Calculated properties

single Sb adatom at a close-packed step on the Mo(110) surface / transition-state theory on PBEsol with r2SCAN+rVV10's prefactor (remark: the same calculation in r2SCAN+rVV10 missed its lab check on barriers) / rate per path of descending the step by a hop (25 °C): 0.0010 s⁻¹ / rate per path of descending the step by a hop (100 °C): 1.2 s⁻¹ / rate per path of descending the step by a hop (250 °C): 3600 s⁻¹ / rate per path of descending the step by a hop (400 °C): 310000 s⁻¹